Computed values

HSE06 (relaxed in HSE06) gives O-vacancy defect in low-density a-InGaZnO4 (5.24 g cm⁻³) (model 2 (168 atoms/cell), Fermi level at E_C, reservoir ½O2) (remark: a learned potential made the glass; not checked against measurements) an E_f at the most stable site (q = +2) of 2.31 eV and an E_f at the most stable site (q = 0) of 2.03 eV.